First-principles data

formula	symmetry	theory	incompressibility [GPa]	lab value
NiAs-type NiTe	P63/mmc	r²SCAN+rVV10	112	bulk modulus 103 GPa
CuAl2-type iron distannide	-	r2SCAN	81	-